First-principles data

Task: estimate the GFN1-xTB (tight binding) result for Pb4CdSe2Te3 (space group R3m).
Answer: B0 77 GPa

Q: What does PBEsol give for RhRu3Mo2Si2 (space group No. 107)?
A: The B0 is 293 GPa.

Task: estimate the PBEsol result for ZnAg2Au (space group No. 139).
Answer: B0 130 GPa

Task: estimate the HISS result for Mg3Ba3Sb2AsH3 (space group No. 146).
Answer: B0 38 GPa

Q: What does PET-MAD-S 1.6 (machine-learned potential) give for ZnBeSi2P4 (space group No. 82)?
A: The B0 is 88 GPa.

Task: estimate the PET-OMat-S (machine-learned potential) result for Zr3Zn (space group No. 187).
Answer: B0 79 GPa

Q: What does PBEsol give for LaK2RbCl6 (space group No. 146)?
A: The B0 is 15 GPa.

Task: estimate the PET-OMat-S (machine-learned potential) result for RhRuHf2 (space group No. 123).
Answer: B0 183 GPa